Simulation summary

With DFT-r2SCAN, we obtain for intermetallic VFeNi6 (No. 123) a ⟨q_Bader⟩(V) of 1.16 e, a ⟨q_Bader⟩(Fe) of 0.55 e and a ⟨q_Bader⟩(Ni) of -0.29 e.

With DFT-r2SCAN, we obtain for Y2RhAu (P4/mmm) a ⟨q_Bader⟩(Y) of 1.68 e, a ⟨q_Bader⟩(Rh) of -1.67 e and a ⟨q_Bader⟩(Au) of -1.68 e.

With r²SCAN+rVV10, we obtain for CsPbScI6 (P312) a ⟨q_Bader⟩(Cs) of 0.84 e, a ⟨q_Bader⟩(Pb) of 1.02 e, a ⟨q_Bader⟩(Sc) of 1.82 e and a ⟨q_Bader⟩(I) of -0.61 e.

With r²SCAN+U, we obtain for HfMoO4 (hafnium molybdenum oxide) (No. 12) a ⟨q_Bader⟩(Hf) of 2.75 e, a ⟨q_Bader⟩(Mo) of 2.41 e and a ⟨q_Bader⟩(O) of -1.29 e.

With r²SCAN+U, we obtain for GeVF5 (No. 15) a ⟨q_Bader⟩(Ge) of 1.58 e, a ⟨q_Bader⟩(V) of 2.14 e and a ⟨q_Bader⟩(F) of -0.74 e.

Calculations on FeInTeO6 (No. 102) with r²SCAN+U yield a ⟨q_Bader⟩(Fe) of 2.00 e, a ⟨q_Bader⟩(In) of 2.05 e, a ⟨q_Bader⟩(Te) of 3.46 e and a ⟨q_Bader⟩(O) of -1.25 e.

With DFT-r2SCAN, we obtain for intermetallic CaMg3Ni8 (No. 160) a ⟨q_Bader⟩(Ca) of 1.24 e, a ⟨q_Bader⟩(Mg) of 1.58 e and a ⟨q_Bader⟩(Ni) of -0.75 e.

With r²SCAN+rVV10, we obtain for Sr2ZnO2IBr (No. 107) a ⟨q_Bader⟩(Sr) of 1.56 e, a ⟨q_Bader⟩(Zn) of 1.21 e, a ⟨q_Bader⟩(O) of -1.41 e, a ⟨q_Bader⟩(I) of -0.74 e and a ⟨q_Bader⟩(Br) of -0.77 e.